Computed values

Compound	Symmetry	System	Theory	Remark	Result
clean Ru(0001) slab relative to AlN(0001) with NH3 on one quarter of the topmost Al atoms and NH2 on all the others	-	initial uptake of tricarbonyl(trimethylenemethane)ruthenium after the inhibitor aniline (100 Pa; a layer with a one-molecule gap in each cell wherever it stays), precursor pressure of 10 Pa	transition-state theory on optB88-vdW//r²SCAN+rVV10 (no better than guessing on published processes)	r2SCAN+rVV10 missed its lab check on sticking probabilities; first steps on ideal surfaces, not a film's selectivity; this approach missed its lab check on selectivity; uptake on AlN may be too low; uptake on Ru(0001) may be too high	log10 of the uptake rate ratio of Ru(0001) to AlN at 150 °C 16.9; log10 of the uptake rate ratio of Ru(0001) to AlN at 250 °C 14.4; log10 of the uptake rate ratio of Ru(0001) to AlN at 350 °C 12.6
fcc Rh(111) roughened by 0.25 monolayer of its own atoms on random lattice sites	-	mean of 2 samples, 100 Å² surface cell	r2SCAN meta-GGA	not checked against measurements	fraction of reflected electrons with conserved in-plane wavevector 0.38; electron interband reflection coefficient 0.49
parallel PtSe2-on-HfSe2 heterobilayer sliding from the AbC AbC to the AbC BcA configuration	-	registry given bottom first, anions in caps, strained to a shared lattice constant a	optB86b-vdW	not checked against measurements; sensitive to the choice of valence shells	interlayer binding energy (in AbC AbC stacking) 23.37 meV/Å²; sliding barrier (out of AbC AbC stacking) 36.22 meV per unit cell; sliding barrier per area (out of AbC AbC stacking) 3.024 meV/Å²; sliding barrier (out of AbC BcA stacking) 6.59 meV per unit cell; peak interlayer shear stress (out of AbC AbC stacking) 615 MPa
aqueous-phase Si-N cleavage by HF + HCl in Si(NH2)2F-NHSiH3 (SiN cluster model)	-	3 extra explicit H2O, [preassociated etchant] = 1 M, associative mechanism	r²SCAN-D4/SMD//B3LYP-D4	this method missed its lab check	Gibbs free energy of the reactant complex relative to the separated reactants at 25 °C -13.9 kJ/mol; relative Gibbs energy of TS1 (Si-F bond forming and H transfer, 25 °C, separated reactants taken as zero) -12.3 kJ/mol; ΔG of the first intermediate (adduct) vs. separated reactants at 25 °C -67.9 kJ/mol; G(TS2) − G(separated reactants) for H transfer at 25 °C -52.7 kJ/mol; relative Gibbs energy of the adduct INT2 (25 °C, separated reactants as zero) -66.3 kJ/mol; G(TS3, Si-O forming) − G(separated reactants) at 25 °C -50.3 kJ/mol
I2 stacking fault on (0001) in a random wurtzite Ga0.5In0.5N alloy	-	no segregation	r2SCAN meta-GGA	-	normal expansion of the fault 0.026 Å
alpha-Al2O3	R-3c	Cl on O's site next to N on O's site, charge 0, atom: N with 4 Al at 1.83 to 1.92 Å, part of the defect	PBEsol ΔSCF on r²SCAN geometries	such values missed their lab check	N 1s core-level shift with respect to N_O in the -1 charge state 0.59 eV
L10 ZnPt	P4/mmm, No. 123	single-crystalline, (101) top surface, in-plane current with I ⟂ [010], specularity parameter p = 0 at all surfaces	r²SCAN + a Boltzmann size-effect model	not checked against measurements; its bulk resistivity comes from a calculation that missed its lab check	line resistivity at 295 K (5 nm CD, aspect ratio 1) 23.4 μΩ cm; line resistivity at 295 K (10 nm CD, aspect ratio 1) 13.2 μΩ cm; line resistivity at 295 K (20 nm CD, aspect ratio 1) 7.96 μΩ cm
SH⁻ + Zr DEA channel of gaseous Zr(SH)	-	-	CCSD(T)//ωB97X-D3(BJ)	not checked against measurements; a ground state's spin is unsure; an atom's spin-orbit lowering may be too small; the neutral has a lower form	thermodynamic energy threshold E_thr at 0 K 1.06 eV
adsorbate-free Co(0001)	-	surface Co atom (bonded to 9 Co, and to Cl of the adsorbate; 0.1 Å above the adsorbate-free surface's top heavy atom; one of 4 alike) beside intact adsorbed HfCl4, surface coverage 1.19 nm⁻²	r²SCAN+rVV10	-	length of the shortest cobalt–cobalt bond 2.42 Å; upper end of the Co–Co bond-length range 2.50 Å; surface–adsorbate Co–Cl bond length 2.57 Å
amorphous indium gallium zinc oxide with an atomic ratio of In:Ga:Zn = 1:1:4	-	Ga atom (neighbours O at 1.81, 1.82 and 1.93 Å; nearest metal Zn at 2.96 Å; 1.62 Å from the defect) with the most spin in its sphere at an O vacancy (charge +1; the missing O was bonded to 2 Ga and 1 Zn; nearest metals Ga at 1.6 Å, Zn at 1.8 Å, Ga at 2.0 Å, Ga at 3.3 Å and Ga at 3.4 Å)	r2SCAN meta-GGA	not checked against measurements; a learned potential made the glass; it may ionize in a larger cell; this method's Ga and In couplings were 30 to 70% too small in two measured radicals; the isotropic part lacks core polarization; this form is never the stable one in HSE06	⁶⁹Ga isotropic HFC constant 1338 MHz; smallest-magnitude principal component of the ⁶⁹Ga HFC tensor 1284 MHz; principal value of A(⁶⁹Ga) with the second-largest magnitude 1287 MHz; ⁶⁹Ga HFC tensor principal value of greatest magnitude 1444 MHz
romarchite (SnO)	-	Ru at an interstitial site	r²SCAN+rVV10	-	Bader charge of the Ru atom in charge state +2 -0.05 e; Bader charge of the Ru atom in charge state +1 -0.37 e
gaseous CH3CHCHC(CH3)O	-	10 Pa in 100 Pa N2	unimolecular rate theory on ωB97M-V//PBE0-D3(BJ)	this method missed its lab check on main-group rates; faster routes may be missing	common logarithm of the upper bound to the total one-step unimolecular thermal decomposition rate in s⁻¹ at 100 °C -30.1; common logarithm of the upper bound to the total one-step unimolecular thermal decomposition rate in s⁻¹ at 200 °C -19.7; common logarithm of the upper bound to the total one-step unimolecular thermal decomposition rate in s⁻¹ at 300 °C -12.9; common logarithm of the upper bound to the total one-step unimolecular thermal decomposition rate in s⁻¹ at 400 °C -8.1; lower-limit temperature for total one-step unimolecular decomposition at 0.01 s⁻¹ 595 °C
amorphous InGaZnO4 (cooled at 270 K/ps)	-	O atom (bonded to 1 In, 1 Ga and 2 Zn; 2.65 Å from the defect) at an O vacancy (charge 0; the missing O was bonded to 1 Ga and 2 Zn; nearest metals Ga at 1.5 Å, Zn at 1.7 Å, Zn at 1.9 Å, Ga at 2.7 Å and Ga at 2.7 Å)	LAK on r²SCAN geometries	such values missed their lab check; a learned potential made the glass; includes a lasting rearrangement of the glass	C_Q(¹⁷O) -2.14 MHz
Pt(MeCp)Me3 adsorbed on bare anatase TiO2(101)	-	molecular adsorbate, areal density 0.86 nm⁻²	r²SCAN+rVV10	not checked against measurements	E_ads (negative for stable adsorption) -0.89 eV
non-polar orthorhombic (Pbcn) HfO2	-	clamped to the polar phase's (011) plane at +3% biaxial strain, in its own lowest orientation	r²SCAN+rVV10	-	average volume per cation 36.55 Å3; mean in-plane stress (tensile positive) 0.3 GPa
gaseous Al(iPr-amd)Cl2	-	10 Pa in 100 Pa of N2, iPr-amd: N,N'-diisopropylacetamidinate	unimolecular rate theory on ωB97M(2)//PBE0-D3(BJ)	the same calculation in ωB97M-V missed its lab check on main-group rates	common logarithm of the upper bound to the total one-step unimolecular thermal decomposition rate in s⁻¹ at 100 °C -22.6; common logarithm of the upper bound to the total one-step unimolecular thermal decomposition rate in s⁻¹ at 200 °C -14.1; common logarithm of the upper bound to the total one-step unimolecular thermal decomposition rate in s⁻¹ at 300 °C -8.1; common logarithm of the upper bound to the total one-step unimolecular thermal decomposition rate in s⁻¹ at 400 °C -3.8; lower-limit temperature for total one-step unimolecular decomposition at 0.01 s⁻¹ 455 °C
Pd adatom on a free-standing 1H-WSe2 monolayer with a nearest-neighbour Se divacancy in the top layer	-	-	rev-vdW-DF2 on r²SCAN+rVV10 geometries	the same calculation in r2SCAN+rVV10 missed its lab check	E_sheet + E_free atom − E_sheet+atom at the most stable site 4.32 eV; transition-state energy relative to the isolated atom, for passage through the sheet 0.03 eV; ΔE at the most stable site, relative to an adatom on the defect-free sheet -2.36 eV; energy at the top of the pass-through path measured from the adatom state on the pristine monolayer 1.99 eV
CoSi	P213	(201) surface, outer planes as cut: Co/Co/Co/Si at depths of 0.0/0.4/0.6/0.8 Å	r²SCAN+rVV10//rev-vdW-DF2	not checked against measurements	γ_surf (at mid-range chemical potentials) 2.95 J/m²
dissociative electron capture by gaseous FeF2(CO) to give FeF(CO)⁻ and atomic fluorine	-	-	r²SCAN-D4//ωB97X-D3(BJ)	not checked against measurements	thermodynamic energy threshold E_thr at 0 K 3.22 eV
attack of HF(aq) that breaks the Si–N bond of Si(NH2)(OH)2-NHSiH3 (a cluster representing silicon nitride)	-	3 additional explicit water molecules, 1 M etchant, associative mechanism	r²SCAN-D4/SMD//B3LYP-D4	this method missed its lab check; in ωB97M-V/SMD it lies below a neighboring minimum, so is no barrier from that side	G(TS2) − G(separated reactants) for H transfer at 25 °C -4.6 kJ/mol; free energy of the third transition state (2 hydrogen transfers) relative to the isolated reactants at 25 °C -6.7 kJ/mol
single-layer MoS2 with an amorphous SiO2 overlayer	-	O atom (bonded to 1 H at 0.96 Å and 1 Si at 1.61 Å with an angle of 120°; 3.3 Å into the amorphous SiO2 from the interface) in a stack	r²SCAN ΔSCF on HSE06+D3(BJ) geometries	atoms' shifts narrowly missed their lab check; one small model of the interface	ΔBE(O 1s) vs. the amorphous SiO2 interior mean 0.53 eV
wurtzite-structure AlN containing 25 at.% magnesium and 25 at.% zirconium relative to total cations	-	no applied stress, one SQS realization with cell contents Al24Mg12Zr12N48	r²SCAN+rVV10	-	theoretical density 3.896 g cm⁻³; effective polar phonon frequency for E ⊥ c 575 cm^-1; effective IR-active phonon frequency for E ∥ c 420 cm^-1
adsorbate-free Pt(111)	-	surface Pt atom (bonded to 9 Pt, and to O of the adsorbate; 0.1 Å above the adsorbate-free surface's top heavy atom; one of 5 alike) beside the adsorbed product of the step RuO4 → RuO3* + O*, surface coverage 0.94 nm⁻²	r²SCAN ΔSCF on r²SCAN+rVV10 geometries	its lab check passed, but had no case like this; the program warned about the relaxation's electronic state; the product may have lower forms	binding energy of the Pt 4f7/2 photoemission line (zero at the Fermi level, calibrated using one measured line) 71.29 eV; Pt 4f7/2 CLS relative to the substrate component 0.23 eV; initial-state contribution to the Pt 4f7/2 core-level shift relative to the substrate peak 0.10 eV; final-state contribution to the Pt 4f7/2 core-level shift relative to the substrate peak 0.13 eV
180° domain wall on the (21-30) plane in wurtzite ZnS	-	IDB* inversion domain boundary, kinks every 2½ unit cells, wall step by motion of these kinks, biaxial strain of -4% normal to the c axis	LDA on r²SCAN+rVV10 geometries	not checked against measurements	domain wall energy 272.4 mJ/m²; barrier to domain-wall propagation by one step, whole wall moving together 136.3 mJ/m²